Computed values

Ge (space group Fd3̄m, #227), ordered alloy with Ga on 1 of 16 Ge sites, F4̄3m Ge₁₅Ga cell, zero net charge, (111)[112̄] shear deformation with all other strains free to relax
functional: DFT-r2SCAN
relative change in shear-plane spacing at 1.4% shear strain: 0.0 %
relative change in shear-plane spacing at 3.5% shear strain: -0.1 %
relative change in shear-plane spacing at 7% shear strain: 0.0 %
relative change in shear-plane spacing at 10.5% shear strain: 0.0 %
relative change in shear-plane spacing at 14% shear strain: 0.0 %
relative change in shear-plane spacing at 17.5% shear strain: 0.0 %

Si2N2O (space group Cmc21), sinoite structure, axes c < b < a, in shear on (001) along [110], other stresses relaxed
functional: DFT-r2SCAN
relative change in shear-plane spacing at 21% shear strain: -0.9 %
relative change in shear-plane spacing at 24.5% shear strain: -1.2 %
relative change in shear-plane spacing at 26.2% shear strain: -1.4 %
relative change in shear-plane spacing at 28% shear strain: -1.6 %
relative change in shear-plane spacing at 28.9% shear strain: -1.8 %
relative change in shear-plane spacing at 31.5% shear strain: -2.6 %